Simulation summary

When MoON [I4$_1$md] is calculated with r2SCAN, the current spin polarization (I$_{maj}$ − I$_{min}$)/(I$_{maj}$ + I$_{min}$) is 0.00 %, the min. plasma freq. over all directions is 2.42 eV, the largest principal value of the plasma frequency tensor is 5.08 eV, the ρλ is 13.4 10⁻¹⁶ Ω m², the product of bulk resistivity and mean free path along the most favourable axis is 10.3 10⁻¹⁶ Ω m² and the resistivity–mean free path product along the least favorable axis is 32.8 10⁻¹⁶ Ω m².
When ScHf$_2$TaO$_8$ [Immm] is calculated with PBE0, the high-frequency dielectric constant is 4.23, the lowest optical phonon frequency at Γ is 67 cm-1 and the highest optical phonon frequency for q → 0 including the nonanalytic term is 836 cm-1.
When Pd$_2$GeAs [Pmn2$_1$] is calculated with linear response in r2SCAN, the λ is 0.58.
When antiperovskite Mg$_3$BiN is calculated with r2SCAN, the mean atomic volume is 17.0 Å^3/atom.
We ran r2SCAN's bands fitted to HSE06's (with spin-orbit coupling) on Te$_5$Se [P2/c] (temperature: 300, bands: hse06, carriers: holes, doping: 19) and found that its HSE06 band gap of the underlying bands, including spin–orbit coupling is 1.08 eV.
We ran r2SCAN+rVV10 on the (100) facet of BaZnSbP [P4/nmm] and found that its surface energy per unit area is 0.67 J/m2.
We ran HSE06 on ZnGa2GeN4 [Pmn21] and found that its minimum vertical separation between the two lowest conduction bands near the CBM (HSE06, up to 5 eV) is 2.46 eV.
When Th4GeTeSe2 [P4/mmm] is calculated with r2SCAN+rVV10, the red-green coordinate a* minus yellow-blue coordinate b* is 10.
When IrGe$_4$ [P3$_1$21] is calculated with r2SCAN, the theoretical band-gap energy is 0.00 eV.
We ran r2SCAN+rVV10 on Rb3Ag2GaSeS3 [P21/c] and found that its E$_{form}$ is -0.95 eV per atom.
We ran anisotropic Eliashberg theory in r2SCAN on FeCo$_3$Si$_8$ [Pm-3m] (spin-orbit: if heavy) and found that its superconducting transition temperature from anisotropic Eliashberg theory in r2SCAN, including any correction for spin-orbit coupling is 5.8 K.
When SmInN$_2$ [R-3m] is calculated with r2SCAN+rVV10, the E$_{form}$ is -0.90 eV per atom.
When BaI2 [Fm-3m] is calculated with r2SCAN, the E$_{form}$ is -2.08 eV per atom. Experimentally, BaI2 (Pnma) has a formation enthalpy of -602 kJ/mol, or -2.08 eV/atom (298 K).
We ran r2SCAN on Ca$_5$SnBr$_4$ [I4/m] and found that its bulk modulus K is 27 GPa.
When Cu$_2$Pd$_3$O$_8$ [P-1] is calculated with r2SCAN+U, the mass density is 6.00 g/cm3 and the energy relative to competing phases is 21 meV/atom.
We ran HSE06 on ZnTeO$_4$ [P2/c] and found that its aa component of the lattice thermal conductivity tensor at 300 K (phonon Boltzmann equation, DFT-HSE06) is 4.64 W/m-K, its κ$_{lat}$ along the b axis at 300 K from the phonon Boltzmann equation in HSE06 is 3.67 W/m-K, its lattice part of the thermal conductivity parallel to c at 300 K (Boltzmann transport theory, HSE06 hybrid DFT) is 5.10 W/m-K, its MFP below which phonons contribute 50% of κ$_{lat}$ at 300 K (HSE06, BTE) is 15.7 nm, its orientation-averaged phonon thermal conductivity at 300 K excluding phonon-isotope scattering (BTE with the HSE06 hybrid functional) is 4.57 W/m-K and its relative contribution of four-phonon processes to the scattering of heat-carrying modes at 300 K, from the Boltzmann transport equation with HSE06 is 16.2 %.
We ran r2SCAN on Cs$_2$CeO$_3$ [Cmc2$_1$] and found that its theoretical minimum direct band gap is 2.58 eV.
We ran r2SCAN on the dysprosium copper germanide DyCu2Ge2 [I4/mmm] and found that its bulk modulus K is 113 GPa.
When Ca$_2$Cu$_9$Zn$_8$ [R-3m] (spin-orbit: if heavy) is calculated with r2SCAN, the ρ$_{ph}$(300 K) along the best-conducting direction (r2SCAN, SOC-corrected where applicable) is 15.56 uOhm cm, the ρ$_{max}$/ρ$_{min}$ over directions (r2SCAN, SOC-corrected where applicable) is 1.10, the ρ$_{ph}$(77 K) from Ziman's formula (r2SCAN, with any SOC correction) is 2.88 uOhm cm, the (1/ρ)(dρ/dT) of the phonon-limited resistivity at 300 K in r2SCAN with any SOC correction is 0.355 % per K, the electron Drude lifetime τ$_D$ at T = 300 K from r2SCAN, with spin–orbit correction if any is 11.3 fs and the unscreened plasma frequency (r2SCAN, spin-orbit corrected where applicable) is 5.12 eV.
When the (110) facet of NaBaNb$_2$O$_6$ [Fm-3m] is calculated with r2SCAN, the workfunction is 3.15 eV.
We ran an independent-particle absorption spectrum (r2SCAN, shifted to HSE06's gap) on ZnMoO4 [P2/c] and found that its theoretical offset of the absorption edge above E$_g$ is 0.09 eV, its birefringence Δn at 589 nm is 0.222 and its index of refraction at 589 nm is 2.42.
When the (110) facet of AlV$_2$O$_6$ [P4$_2$/mnm] is calculated with r2SCAN, the surface energy per unit area is 0.53 J/m2.
When Y$_5$Si$_3$O$_{12}$N [P2$_1$/m] is calculated with r2SCAN, the electron density-of-states effective mass is 3.09 m₀, the valence-band DOS effective mass is 13.51 m₀, the smallest vertical gap to the next band up among states near the conduction band edge is 0.14 eV, the electron effective mass in the lightest direction is 0.93 m₀, the effective electron mass m$_n$* in the direction of largest mass is 5.78 m₀ and the magnitude of the exchange splitting of the conduction band edge is 0.00 eV.
When Sn$_2$TeSe [P2$_1$/c] is calculated with Boltzmann equation in r2SCAN+rVV10, the r2SCAN BTE coherent share of κ$_{lat}$ at 300 K is 10.83 %, the κ$_{ph}$ anisotropy ratio (max/min, 300 K, r2SCAN-BTE) is 2.27, the minimum principal component of κ$_{ph}$(300 K) from the BTE at the r²SCAN level is 0.67 W/m-K, the mean phonon Γ/ω at 300 K (r2SCAN BTE) is 1.91 % and the average lattice thermal conductivity at 300 K from the Boltzmann transport equation with r2SCAN is 1.06 W/m-K.